{"compound": "Si_3≡C• defect near the interface of SiO2 on the polar faces of 4H-SiC", "system": "0.8 Å into the 4H-SiC from interface 2, the C face, (000-1), of 4H-SiC against SiO2, total charge 0, reaction: C-H → bare C + H on a nearby anion", "method": "r²SCAN", "remark": "one path at one site in one model; only H's modes are counted; the same calculation in HSE06 missed its lab check", "vibrational zero-point term in the forward activation barrier for ¹H [eV]": -0.129, "ZPE(TS) − ZPE(initial state), D isotope [eV]": -0.091, "zero-point correction to the reverse barrier with hydrogen [eV]": -0.140, "ZPE(transition state) − ZPE(final state) for deuterium [eV]": -0.099, "ΔE_ZPE (reaction, H) [eV]": 0.011, "ZPE correction to the reaction energy (D) [eV]": 0.008}
{"compound": "a-HfO2/a-Al2O3 interface with a nearby oxygen vacancy", "system": "1.9 Å into the amorphous Al2O3 from interface 1, total charge +2, reaction: H in the O vacancy + H on a nearby anion → the vacancy + H2", "method": "r²SCAN", "remark": "one path at one site in one model; only H's modes are counted, with one too many at the saddle; not checked against measurements", "vibrational zero-point term in the forward activation barrier for ¹H [eV]": -0.103, "ZPE(TS) − ZPE(initial state), D isotope [eV]": -0.073, "zero-point correction to the reverse barrier with hydrogen [eV]": -0.024, "ZPE(transition state) − ZPE(final state) for deuterium [eV]": -0.017, "ΔE_ZPE (reaction, H) [eV]": -0.079, "ZPE correction to the reaction energy (D) [eV]": -0.056}
{"compound": "non-defect O atom near the interface of a-InGaZnO4 with an a-HfO2 overlayer", "system": "4.0 Å into the amorphous InGaZnO4 from interface 1, total charge +1, reaction: O-H → H on another O, sought towards the channel's middle", "method": "r²SCAN", "remark": "one path at one site in one model; may include a change elsewhere in the stack; the start is hardly a minimum; the reactants have a lower arrangement; the start differs between HSE06 and r2SCAN; only H's modes are counted, with one too many at the saddle; not checked against measurements", "vibrational zero-point term in the forward activation barrier for ¹H [eV]": -0.038, "ZPE(TS) − ZPE(initial state), D isotope [eV]": -0.027, "zero-point correction to the reverse barrier with hydrogen [eV]": -0.082, "ZPE(transition state) − ZPE(final state) for deuterium [eV]": -0.058, "ΔE_ZPE (reaction, H) [eV]": 0.044, "ZPE correction to the reaction energy (D) [eV]": 0.031}
{"compound": "an As dangling bond (backed by two Ga and one As) near the interface of Al2O3 on As-terminated GaAs(001)", "system": "1.2 Å into the GaAs from interface 1, the upper As-terminated (001) face of GaAs against Al2O3, total charge +1, reaction: As-H + H on an anion → bare As + H2", "method": "r²SCAN", "remark": "one path at one site in one model; the H2 is bound to the site; an end point may not be fully relaxed; more than one step, with one saddle converged; the path dips below its start; only H's modes are counted; not checked against measurements", "vibrational zero-point term in the forward activation barrier for ¹H [eV]": -0.160, "ZPE(TS) − ZPE(initial state), D isotope [eV]": -0.113, "zero-point correction to the reverse barrier with hydrogen [eV]": 0.001, "ZPE(transition state) − ZPE(final state) for deuterium [eV]": 0.001, "ΔE_ZPE (reaction, H) [eV]": -0.161, "ZPE correction to the reaction energy (D) [eV]": -0.114}
{"compound": "HfO2/SiO2 on Si(110)", "system": "Si dangling bond (backed by three Si, a centre of the Pb family) near the interface, 0.7 Å into the Si from interface 1, the upper (110) face of Si against SiO2, total charge 0, reaction: Si• + H2 → Si-H + H", "method": "r²SCAN", "remark": "one path at one site in one model; the end was held apart, and is no minimum; a doubtful saddle; no saddle lies above both ends; only H's modes are counted; the same calculation in HSE06 missed its lab check", "vibrational zero-point term in the forward activation barrier for ¹H [eV]": -0.108, "ZPE(TS) − ZPE(initial state), D isotope [eV]": -0.076, "zero-point correction to the reverse barrier with hydrogen [eV]": 0.000, "ZPE(transition state) − ZPE(final state) for deuterium [eV]": 0.000, "ΔE_ZPE (reaction, H) [eV]": -0.108, "ZPE correction to the reaction energy (D) [eV]": -0.076}
{"compound": "a-HfO2/a-InGaZn4O7 interface with a nearby oxygen vacancy", "system": "1.8 Å into the amorphous HfO2 from interface 1, total charge +1, reaction: H in the O vacancy → the vacancy + H on a nearby anion", "method": "r²SCAN", "remark": "one path at one site in one model; may include a change elsewhere in the stack; only H's modes are counted; not checked against measurements", "vibrational zero-point term in the forward activation barrier for ¹H [eV]": -0.086, "ZPE(TS) − ZPE(initial state), D isotope [eV]": -0.061, "zero-point correction to the reverse barrier with hydrogen [eV]": -0.201, "ZPE(transition state) − ZPE(final state) for deuterium [eV]": -0.142, "ΔE_ZPE (reaction, H) [eV]": 0.114, "ZPE correction to the reaction energy (D) [eV]": 0.081}
{"compound": "O vacancy near the HfO2/SiO2/Si0.75Ge0.25(001) interface (Si0.75Ge0.25 strained to Si)", "system": "1.2 Å into the amorphous SiO2 from interface 1, the upper (001) face of Si0.75Ge0.25 against SiO2, total charge 0, reaction: Si-Si + H2 → Si-H + H-Si", "method": "r²SCAN", "remark": "one path at one site in one model; only H's modes are counted; not checked against measurements", "vibrational zero-point term in the forward activation barrier for ¹H [eV]": -0.038, "ZPE(TS) − ZPE(initial state), D isotope [eV]": -0.027, "zero-point correction to the reverse barrier with hydrogen [eV]": -0.119, "ZPE(transition state) − ZPE(final state) for deuterium [eV]": -0.084, "ΔE_ZPE (reaction, H) [eV]": 0.082, "ZPE correction to the reaction energy (D) [eV]": 0.058}
{"compound": "non-defect O atom near the interface of a-In2O3 with an a-HfO2 overlayer", "system": "0.0 Å into the amorphous HfO2 from interface 1, total charge +1, reaction: O-H → H on another O, sought towards the channel's middle", "method": "r²SCAN", "remark": "one path at one site in one model; may include a change elsewhere in the stack; only H's modes are counted, with one too many at the saddle; not checked against measurements", "vibrational zero-point term in the forward activation barrier for ¹H [eV]": -0.021, "ZPE(TS) − ZPE(initial state), D isotope [eV]": -0.015, "zero-point correction to the reverse barrier with hydrogen [eV]": -0.033, "ZPE(transition state) − ZPE(final state) for deuterium [eV]": -0.023, "ΔE_ZPE (reaction, H) [eV]": 0.011, "ZPE correction to the reaction energy (D) [eV]": 0.008}